Calculated properties

Cu2Cd3(AsO4)4 (P1, #1) by r2SCAN+U -> shear elastic modulus 20 GPa, Young's modulus (Y) 51 GPa
YB6 (yttrium hexaboride) (Pm-3m, #221) by DFT-r2SCAN -> shear elastic modulus 88 GPa, Young's modulus (Y) 227 GPa [experiment: Young's modulus 383 GPa]
ScNi2Si3 (I4/mmm) by DFT-r2SCAN -> shear elastic modulus 84 GPa, Young's modulus (Y) 212 GPa
Nb2Ga4C5 (R-3m) by DFT-r2SCAN -> shear elastic modulus 128 GPa, Young's modulus (Y) 312 GPa
HfZrC (C2/m, #12) by DFT-r2SCAN -> shear elastic modulus 62 GPa, Young's modulus (Y) 162 GPa
RhAs (rhodium monoarsenide) (Pnma, #62) by r2SCAN+rVV10 -> shear elastic modulus 71 GPa, Young's modulus (Y) 189 GPa
V6Mo5Fe (Immm, #71) by DFT-r2SCAN -> shear elastic modulus 82 GPa, Young's modulus (Y) 218 GPa
PrMgGa (P-62m, #189) by DFT-PBEsol -> shear elastic modulus 40 GPa, Young's modulus (Y) 97 GPa